DFT results

rev-vdW-DF2 gives NH2NH adsorbed on Ru(0001) precovered with 1.3 dmbd per nm² (1.59 nm² cell, dmbd: 2,3-dimethylbutadiene) a shortest N-Ru distance (adsorbate N, surface Ru) of 2.12 angstrom, a d_N–H of the adsorbed species of 1.03 angstrom and an intra-adsorbate N–N bond length of 1.45 angstrom.